Computed values

InBr₃ [R3̄c] was studied in HSE06@PBE, where its calculated bandgap energy equals 2.0 eV.
MgBi [P6̄m2] (-2% (0001) biaxial strain) was studied in PBEsol (remark: without LO-TO splitting), where its highest-frequency Γ mode without LO–TO splitting equals 199 cm⁻¹.
Within HSE06, CrNbN₂ [Fd3̄m] is found to have a net magnetic moment μ of 0.7 Bohr magnetons per atom.
Within PBE, PbSrSn2O6 [Pmm2] is found to have an electron band mass of 0.23 mₑ.
GaAl₂N₃ [P3m1] (+0.5% (0001) biaxial strain) was studied in PBE, where its unit-cell parameter a equals 3.173 angstrom, its cell parameter along the c axis equals 15.26 angstrom, its ρ_calc equals 4.137 g/cm³, its mean NN distance equals 1.921 angstrom, its minimum first-shell coordination distance d_min of N equals 1.911 angstrom and its d_max from N to its first coordination shell equals 1.991 angstrom.
Within optB88-vdW, PbSnTi₂O₆ [P4/mmm] is found to have a harmonic mean of the directional hole effective masses of 0.414 mₑ.
Within MS2, Zr₂NbRu₃Si₃ [Amm2] is found to have a calculated bandgap energy of 0.0 eV.
WPt3 [I4/mmm] was studied in RPBE, where its minimum optical phonon frequency ω_min at the Γ point (imaginary modes negative) equals 90.95 cm⁻¹.